Simulation summary

At the r2SCAN level, LiNaH2 in P4/mmm ((001) biaxial strain, ε = +1%) shows an electron band mass of 0.47 mₑ.
According to WC, alpha-calcium hydride has a harmonic average of the effective mass of holes over crystal directions of 1.794 mₑ.